- AgAuZnGeTe4 (I-4), 1 + 1 superlattice: PET-OMat-S (machine-learned potential) bulk modulus 43 GPa
- CdSSe2 (C2/m, monoclinic): SevenNet-0 (machine-learned potential) shear modulus (Hill average) 10.61 GPa, Young's modulus (Hill average) 29.92 GPa, highest zone-centre vibration of the computed cell 220.4 cm⁻¹, Poisson's ratio (Hill average) 0.410, longitudinal speed of sound in a polycrystal 3.637 km/s, transverse speed of sound in a polycrystal 1.422 km/s
- Sc4SnGeS2 (P2/c), 2 + 2 superlattice: GGA-PBEsol density of states within about 0.4 eV of the Fermi level 0.558 states/eV per atom
- PtAuIn3 (P2/m, monoclinic), 1/1 SL: GGA-PBEsol density of states within about 0.4 eV of the Fermi level 0.311 states/eV per atom